{"formula": "ordered Cd0.25Zn0.75Se", "sg": "Pmn2_1, no. 31", "xc": "r²SCAN+rVV10", "magnetic moment [μB per atom]": 0.00}
{"formula": "chalcopyrite CaGeN2", "xc": "r²SCANh", "magnetic moment [μB per atom]": 0.00}
{"formula": "B4 C1 O1 Ti3 V1", "sg": "R3m, no. 160", "xc": "r²SCAN", "magnetic moment [μB per atom]": 0.00}
{"formula": "Ca1 Ir1 Si3", "sg": "I4mm, no. 107", "xc": "r²SCAN", "magnetic moment [μB per atom]": 0.00}
{"formula": "Se2 Te7", "sg": "P2/c, no. 13", "xc": "r²SCAN", "magnetic moment [μB per atom]": 0.00}
{"formula": "H3 In1 O4 Sr2", "sg": "P3m1, no. 156", "xc": "r²SCAN", "magnetic moment [μB per atom]": 0.00}
{"formula": "Ag1 Al1 As2 K2", "sg": "Ibam, no. 72", "xc": "HSE", "magnetic moment [μB per atom]": 0.00}
{"formula": "ZnNi3O4", "sg": "Pm-3m", "xc": "r²SCAN+U", "magnetic moment [μB per atom]": 0.00}
{"formula": "Hf1 Ra1 Te3", "sg": "Pnma, no. 62", "xc": "r²SCAN+rVV10", "magnetic moment [μB per atom]": 0.00}
{"formula": "Fe2 O5 Ta1", "sg": "P-1, no. 2", "xc": "r²SCAN+U", "magnetic moment [μB per atom]": 0.00}
{"formula": "O17 Si4 V6", "sg": "P1, no. 1", "xc": "r²SCAN+U", "magnetic moment [μB per atom]": 0.00}
{"formula": "Rb2ZnGeTe4", "sg": "C2/c", "xc": "r²SCAN+rVV10", "magnetic moment [μB per atom]": 0.00}